double perovskite Ba2NaO6I | r2SCANh+SOC | atomic volume 14.4 Å³ per atom
BiAl2SbTe4 (P2/m) | HSEsol (remark: without LO-TO splitting) | highest optical phonon frequency at Γ 255 cm^-1
BiCaS2Br (C2/m) | HSE06+D3(BJ) | computed energy band gap 2.79 eV
ordered Hg0.375Zn0.625S0.875Se0.125 (P3m1) | optB88-vdW | directionally averaged hole effective mass (harmonic mean) 0.271 m_0